DFT-HSE06 gives Na2SnI4 (Cmmm) (remark: doubtful: it includes the strain energy of another functional's geometry) an enthalpy of formation of -1.1 eV/atom.
DFT-HSE06 predicts that VMoNi8 (P4/m) has an enthalpy of formation of 0.0 eV/atom.
TPSS predicts that SrAgTeBr (P4/nmm) has an enthalpy of formation of -1.2 eV/atom.
RPA@r2SCAN gives Li2MgSiS4 (I-4) an enthalpy of formation of -1.5 eV/atom.